Compound & Case & Functional & Remark & Energy of the molecule beside the bond before it reacts (relative to the free gas and the empty glass) [eV] \\
\hline
amorphous SiBCN with 8 at.% H (Si$_{28}$B$_{24}$N$_{54}$C$_8$H$_{10}$ model) & reaction Si-C + HF → Si-F + H-C of one molecule with one Si-C bond, one reaction site chosen for its low-lying saddle point, scissile bond 1.82 Å, target Si with a first shell of 3 N and 1 C, leaving C with 1 B and 2 Si at 106° and 133° to the scissile bond & PBE0-D3(BJ) on r2SCAN+rVV10 geometries & not checked against measurements; the glass is a bond-switching model; other bonds change too; this glass's gap and easiest reactions may be those of defects; counted from a lower form of the glass & -0.69 \\